- tetragonal FePt₄Co₃ in P-4m2, (001)-plane biaxial strain: +0.75%: MACE-MPA-0 (machine-learned potential) E_strained − E_unstrained 1.372 meV atom⁻¹, mean biaxial stress (tension positive) 2.099 GPa